hexagonal titanium diboride | PBEsol | formation energy from the elements -1.13 eV per atom [experiment: formation enthalpy = -1.1188 eV/atom (AlB2 type, 298 K)]